DFT results

hexagonal ZnS, under uniaxial strain of -2.4% in the [11-20] direction
functional: DFT (r2SCAN)
directionally averaged lattice thermal conductivity κL at 300 K: 37.42 W/m·K
κL perpendicular to c at 300 K: 37.19 W/m·K
c-axis lattice thermal conductivity at 300 K: 37.87 W/m·K
directionally averaged lattice thermal conductivity at 300 K without isotope scattering: 41.81 W/m·K
measured: unstrained ZnS (phase not stated): thermal conductivity = 27.2 W/(m K) (293 K), thermal conductivity = 0.27 W/(cm K), or 27 W/(m K) (300 K, pulse method); unstrained ZnS (wurtzite, P63mc): thermal conductivity = 27 W/(m K) (in the basal plane)

MgIn2Se4 (magnesium indium selenide) (space group I-42m, #121)
functional: hybrid DFT (HSE06)
theoretical lowest direct bandgap: 1.994 eV

Pb2ZnO3 (lead zinc oxide) (space group Immm, #71)
functional: r2SCAN+rVV10
directional harmonic mean hole mass ⟨1/mh*⟩⁻¹: 0.305 m_0

GeSi7C2 (space group R3m), at 6 GPa
functional: GFN1-xTB (tight binding)
theoretical E_gap: 0.00 eV

Al2IClBr4 (space group P1, #1)
functional: TASK
theoretical lowest direct bandgap: 4.871 eV

RbIBr2 (space group P63/mmc)
functional: DFT (r2SCAN)
crystallographic density Dx: 2.826 g/cm^3
average nearest-neighbor distance: 2.917 Å
lattice parameter along the a axis: 5.586 Å
unit-cell edge length c: 16.18 Å
average distance from the Rb site to its 6 nearest neighbors: 3.484 Å
measured: RbIBr2 (phase not stated): density = 3.84 g/cm³

Ag-Pt-Zn-Ga compound AgPt2Zn2Ga2 (space group R-3m, #166)
functional: TM
electronic density of states near the Fermi level (within about 0.2 eV): 0.279 states/eV per atom

Mo-Cr-Fe compound Mo2Cr3Fe (space group R-3m, #166), under uniaxial strain of +1.5% in the [11-20] direction
functional: hybrid DFT (HSE06)
electronic density of states near the Fermi level (within about 0.2 eV): 0.700 states/eV per atom
strain-induced change in total energy: 1.750 meV/atom
uniaxial stress (+ tensile, − compressive): 3.111 GPa

MgPtPd2 (space group P4/mmm)
functional: RPA@r2SCAN
E_form: -0.54 eV atom⁻¹

Sr-Pt-Ga compound SrPt3Ga2 (space group P6/mmm, #191)
functional: PET-OMAD-S (machine-learned potential)
E_form: -0.86 eV atom⁻¹

ZnY2GeO6 (space group R-3, #148)
functional: MS1
V/N: 11.3 Å³ per atom

Ta-Mo-Ru-Co compound TaMoRu3Co3 (space group P4mm, #99)
functional: SevenNet-0 (machine-learned potential)
E_form: -0.10 eV atom⁻¹